Simulation summary

A nearest-neighbor Zr(Al)–Ca(Al) pair in wurtzite aluminum nitride (charge +1, spin 1/2, about C1 symmetry, nucleus: N with 3 Al at 1.90 to 1.94 Å and 1 Ca at 2.19 Å, with the most spin) was studied in HSE, where its net p spin on the atom (in its PAW sphere) equals 0.493 electrons.

A Mn(Al) center in alpha-alumina (charge -1, spin 5/2, about C3 symmetry, nucleus: O with 3 Al at 1.81 to 1.93 Å and 1 Mn at 2.21 Å, 2.21 Å from the atom with the most spin, mean of 3 alike) was studied in HSE, where its net p spin on the atom (in its PAW sphere) equals 0.028 electrons.

A Li(Mg) center in rock-salt magnesium oxide (charge +1, spin 1, about Cs symmetry, nucleus: O with 5 Mg at 2.12 to 2.23 Å and 1 Li at 2.31 Å, with the most spin, mean of 2 alike) was studied in HSE (remark: HSE06, which gave the structure, may spread the hole too far), where its net p spin on the atom (in its PAW sphere) equals 0.518 electrons.

As on Ge's site next to As on Ge's site in rutile GeO2 (P42/mnm) (charge +1, spin 1/2, about C2v symmetry, nucleus: O with 1 As at 1.88 Å and 2 Ge at 1.88 to 1.93 Å, 1.88 Å from the atom with the most spin, mean of 2 alike) was studied in HSE (remark: this charge is never the stable one), where its net p spin on the atom (in its PAW sphere) equals 0.067 electrons.

A nearest-neighbor Hᵢ–Sr(Hf) pair in monoclinic hafnium oxide (charge 0, spin 1/2, about C1 symmetry, nucleus: O with 2 Hf at 2.03 to 2.10 Å, 1 O at 2.08 Å and 1 Sr at 2.36 Å, with the most spin) was studied in HSE (remark: this charge is never the stable one), where its net p spin on the atom (in its PAW sphere) equals 0.479 electrons.

Within HSE, a nearest-neighbor Si(Ga)–C(O) pair in monoclinic gallium oxide (charge 0, spin 1/2, on the Ga site with 4 O at a mean 1.84 Å and the O site with 3 Ga at a mean 1.87 Å, about C1 symmetry, nucleus: O with 3 Ga at 1.85 to 1.94 Å, 2.97 Å from the atom with the most spin) is found to have a net p spin on the atom (in its PAW sphere) of 0.019 electrons.

F on O's site next to P on Si's site in HfSiO4 (I41/amd) (charge +1, spin 1/2, about Cs symmetry, nucleus: O with 1 P at 1.54 Å and 2 Hf at 2.20 to 2.41 Å, 1.54 Å from the atom with the most spin, mean of 2 alike) was studied in HSE (remark: this charge is never the stable one), where its net p spin on the atom (in its PAW sphere) equals 0.072 electrons.

Within HSE, a nearest-neighbor Y(Zr)–C(O) pair in m-zirconia (charge +2, spin 1/2, on the O site with 3 Zr at a mean 2.09 Å, about C1 symmetry, nucleus: O with 1 C at 1.40 Å and 3 Zr at 2.24 to 2.57 Å, 1.4 Å from the atom with the most spin) is found to have a net p spin on the atom (in its PAW sphere) of 0.052 electrons.